formula, symmetry, system, functional, remark, result
Ir(acac)(CO)2 adsorbed on Si-terminated IrSi(011) (axes b < a < c), -, acac: acetylacetonate, r2SCAN+rVV10//rev-vdW-DF2, the same calculation in rev-vdW-DF2 missed its lab check on binding energies, free energy of adsorption with harmonic vibrational contributions at 200 °C and 10 Pa -1.87 eV; free energy of adsorption with harmonic vibrational contributions at 300 °C and 10 Pa -1.57 eV; free energy of adsorption with harmonic vibrational contributions at 400 °C and 10 Pa -1.26 eV
[Sb(C6H4O2)(OH)2]− in water, -, "seesaw, singlet, ligand bound by 2 phenolic O; ligand, in any protonation state: catecholate", ωB97M-V/SMD//B3LYP-D4 with no outer waters, -, IAO charge on Sb 1.55 e; intrinsic atomic orbital charge on the catecholate ligand -1.34 e; average intrinsic atomic orbital (IAO) charge per OH ligand -0.60 e; IAO partial charge of the most positively charged hydrogen atom 0.384 e
amorphous Al2O3 with 7.2 OH/nm², -, "reaction Mo(CO)6 → Mo(CO)5* + CO at a full inhibitor layer of ethanethiol (bound by EtSH + OH* → C2H5S* + H2O; 4.5 per nm²), 1.11 nm² supercell, gas pressure 10 Pa", transition-state theory on HSE06-D3(BJ)//r2SCAN+rVV10, "not checked against measurements; from a constrained structure, not a true saddle; one patch of a glass that a learned potential made; the slab has a lower form; with estimated vibrations", "log10 of the net rate per site in s⁻¹ at 150 °C, for this reaction in the absence of competing ones -27.9; log10 of the net rate per site in s⁻¹ at 250 °C, for this reaction in the absence of competing ones -22.5; log10 of the net rate per site in s⁻¹ at 350 °C, for this reaction in the absence of competing ones -18.8"
amorphous In-Ga-Zn oxide (In:Ga:Zn = 1:1:4), -, "O atom (bonded to 1 In, 1 Ga and 2 Zn; 2.99 Å from the defect) at an O vacancy holding two H (charge 0; as two H on metals; the missing O was bonded to 1 Ga and 2 Zn; nearest metals Zn at 1.8 Å, Zn at 1.9 Å, Ga at 2.4 Å, Zn at 3.3 Å and Ga at 3.3 Å)", r²SCAN, not checked against measurements; a learned potential made the glass; with the core hole its sign may differ, "O 1s binding energy shift in the initial-state approximation, relative to the O mean in the pristine film -0.29 eV; initial-state chemical shift of the O 1s XPS binding energy from the same atom's defect-free value 0.04 eV"
bare W(110) versus amorphous Si3N4 with 4.3 NH2 and 4.3 NH per nm², -, "initial uptake of HfCl4 after the inhibitor benzotriazole (100 Pa; a full layer wherever it stays), partial pressure of the precursor: 10 Pa", transition-state theory on r2SCAN+rVV10 (no better than guessing on published processes), "this method missed its lab check on sticking probabilities; first steps on ideal surfaces, not a film's selectivity; one patch of a glass that a learned potential made; the slab has a lower form; this approach missed its lab check on selectivity; uptake on Si3N4 is rough; uptake on W(110) may be too high", log10 uptake rate on W(110) minus log10 uptake rate on Si3N4 at 150 °C 21.2; log10 uptake rate on W(110) minus log10 uptake rate on Si3N4 at 250 °C 18.0
θ-NTa, -, Pd at the Ta position, RPBE, not checked against measurements, "V_rel 1.5 Å³; formation energy sensitivity to equibiaxial tensile strain in the (001) plane, ∂E_form/∂ε -128 meV/%; ∂E_form/∂ε for [100] uniaxial loading with free lateral relaxation, tensile strain positive -45 meV/%"
β-N4Si3, P6_3/m, "nitrogen–silicon divacancy (v_{N}–v_{Si}), at the N site with 3 Si neighbors (average distance 1.74 Å), spin moment 0 μB in the -1 charge state and 1 μB in the -2 charge state, with the -2 charge state in a metastable structure", HSE06, a lower electronic state was found; one charge is never the lowest (negative U); such values missed their lab check, "lattice relaxation energy in charge state -1, starting from the relaxed structure of charge state -2 2.48 eV; lattice relaxation energy in charge state -2, starting from the relaxed structure of charge state -1 2.99 eV"
monoclinic HfO2, P21/c, "Si on Hf's site next to interstitial Cu, in its lowest form at each charge", DD-r2SCAN, not checked against measurements, "charge-state transition level (3+/2+) referenced to the VBM 0.93 eV; d(E_T − E_V)/dp, +3/+2 level -12 meV/GPa; rate of change with pressure of E_C − E_T for the (+3/+2) level 20 meV/GPa"
one P atom filling a monovacancy 3.0 Å beneath the Mo(100) surface, -, -, rev-vdW-DF2, -, P height above the topmost atoms of the clean surface -3.21 Å; Δr(P) relative to the lattice site 0.18 Å; closest phosphorus–molybdenum contact distance 2.62 Å; net charge on phosphorus (Bader partitioning) -0.83 e; maximum atomic displacement d_max in the host 0.07 Å
rutile SnO2, P42/mnm, "Hf on Sn's site, charge 0", r²SCAN, such values missed their lab check, "initial-state O 1s BE shift vs. the perfect crystal (avg. of 6 atoms, 2.1 Å from defect center) -0.19 eV; initial-state O 1s BE shift vs. the perfect crystal (avg. of 4 atoms, 3.6 Å from defect center) -0.01 eV; initial-state O 1s BE shift vs. the perfect crystal (avg. of 2 atoms, 4.7 Å from defect center) -0.02 eV"
amorphous Ga-Zn-O with Ga:Zn = 1:5, -, "O atom (bonded to 4 Zn; 3.20 Å from the defect) at an O vacancy (charge +2; the missing O was bonded to 1 Ga and 3 Zn; nearest metals Zn at 2.3 Å, Zn at 2.4 Å, Ga at 2.7 Å, Zn at 2.7 Å and Zn at 3.2 Å)", r²SCAN, such values missed their lab check; a learned potential made the glass, C_Q(¹⁷O) 2.82 MHz; electric field gradient asymmetry parameter 0.84
O vacancy near the interface of HfO2/SiO2 on the (001) surface of Si, -, "2.1 Å into the amorphous SiO2 from interface 2, the first interface of SiO2 with HfO2, at a site bonded to 2 Si, Fermi level at the VBM of Si, against O2 molecules", HSE06, one site in one model; not checked against measurements, formation energy for a defect charge of 0 5.14 eV
amorphous SiOCN with 11% H (modelled as Si40O40N18C10H14), -, "reaction Si-C + HF → Si-F + H-C of one molecule with one Si-C bond, at one 1.84 Å bond picked as typical, with the attacked Si bonded to 1 O and 3 C, and the leaving C to 2 H and 2 Si at angles of 105°, 109° and 114° to the bond", PBE0-D3(BJ) on r2SCAN+rVV10 geometries, "barely checked against measurements; the glass is a bond-switching model; probably about 0.2 eV too low, to judge by coupled cluster on molecules", reaction barrier measured from the free molecule and the empty glass 1.77 eV; E_act with respect to the molecule's most favorable state next to the bond 1.12 eV
amorphous In-Zn-O with In:Zn = 1:2, -, "In atom (with a share of the trapped electrons; neighbours O at 2.14, 2.19, 2.31 and 2.33 Å; nearest metal Zn at 2.87 Å; 5.55 Å from the defect) at interstitial H (charge -1; as a hydroxyl; nearest metals Zn at 2.4 Å, Zn at 2.5 Å, In at 2.6 Å, In at 2.6 Å and In at 2.8 Å)", LAK on r2SCAN geometries, "such values missed their lab check, which had only other elements; a learned potential made the glass; it may ionize in a larger cell; metals trap two of the electrons, and in HSE06 such forms are almost never as stable as charge +1; includes a lasting rearrangement of the glass", indium-115 quadrupolar coupling C_Q 214 MHz; electric field gradient asymmetry parameter 0.40
reaction TiBr4(g) + 7/3 Al(CH3)2Cl(g) + 7/2 H2(g) → TiAl(s) + 4/3 AlBr3(g) + 14/3 CH4(g) + 7/3 HCl(g), -, -, ωB97M(2) with measured sublimation enthalpies and rev-vdW-DF2's formation energy of the solid, the same calculation in ωB97M-V missed its lab check, reaction enthalpy at 298 K -0.49 eV
amorphous SiO2 of low density, -, "reaction Si-O + HF → Si-F + H-O of one molecule with one Si-O bond, at one 1.63 Å bond picked for a low product, with the attacked Si bonded to 4 O, and the leaving O to 2 Si at an angle of 160° to the bond, in the product", r2SCAN+rVV10, the glass is a bond-switching model, Bader charge on the attacked Si atom 3.27 e; q_Bader(leaving O) -1.48 e; Bader charge of the fluorine from the molecule -0.84 e; transferred-H Bader charge 0.67 e